Computed values

- LaRuAsN (P4/nmm, #129): DFT (r2SCAN) states at the Fermi level 0.31 per eV per atom
- MnMoN2 (P63/mmc, #194): DFT (r2SCAN) hole mass (in the ab plane) 1.3 m_e, hole mass (along c) 1.3 m_e
- RbCrSn2Cl8 (P-1): r2SCAN+U+rVV10 largest spin moment within a sphere 2.73 μB
- Mg6RhIr (Pmm2): DFT (r2SCAN) elastic constant (C11) 171 GPa, elastic constant (C12) 43.6 GPa, elastic constant (C13) 54.9 GPa, elastic constant (C22) 134 GPa, elastic constant (C23) 66.9 GPa, elastic constant (C33) 110 GPa
- Na4VO4(OH) (Pnma, #62): DFT (r2SCAN) quadrupole coupling size (H) 0.316 MHz, highest NQR line (H) 0.237 MHz
- NZP-type KHf2(PO4)3: DFT (r2SCAN) elastic constant (C11) 193 GPa, elastic constant (C12) 97.1 GPa, elastic constant (C13) 103 GPa, elastic constant (C33) 173 GPa, elastic constant (C44) 75.8 GPa, elastic constant (C14) -15.6 GPa
- CaMgSi (calcium magnesium silicide) (Pnma, #62): DFT (r2SCAN) shear modulus 44.2 GPa, Young's modulus 104 GPa, Poisson ratio 0.18, density 2.24 g/cm³, hydrostatic bulk modulus 53.1 GPa, universal anisotropy index 0.15
- CrVSe4 (P2/m, #10): r2SCAN+rVV10 plasma frequency 2.57 eV, rms Fermi velocity 3.27 ×10⁵ m/s, resistivity times mean free path 28.0 ×10⁻¹⁶ Ω m², lowest plasma frequency 2.09 eV, highest plasma frequency 3.02 eV, resistivity times mean free path along best axis 19.7 ×10⁻¹⁶ Ω m²